formula, symmetry, functional, remark, result
monoclinic intermetallic Ti2MoAl2, "C2/m, no. 12", AM05, -, mean atomic volume 15.6 Å3/atom
rhombohedral Cd5SSe4, "R3m, no. 160", PBEsol+D3(BJ), -, ΔEf -0.51 eV atom⁻¹
tetragonal Na2ZnSiTe4, "I-4, no. 82", DFT-PBEsol, -, static dielectric constant ε0 11.3
tetragonal SrSiAs2, "I-42d, no. 122", HISS, -, theoretical E_gap 1.77 eV
tetragonal intermetallic V8MoWAl2, "I4/mmm, no. 139", WC, doubtful: it includes the strain energy of another functional's geometry, mixing energy relative to V4MoAl and V4WAl in the P4/mmm structure 0.826 meV atom⁻¹
hexagonal barium platinum antimonide (BaPtSb), "P-6m2, no. 187", BLYP, -, ΔEf -1.06 eV atom⁻¹
tetragonal Nb2Mo2V3CrC4, "I4mm, no. 107", rVV10, -, "near-Fermi-level density of states (DOS, window half-width ≈ 0.4 eV) 0.615 states/eV per atom"
orthorhombic strontium calcium zinc arsenide (SrCaZnAs2), "Cmc21, no. 36", hybrid DFT (HSE06), -, "theoretical direct gap Eg,dir 1.438 eV"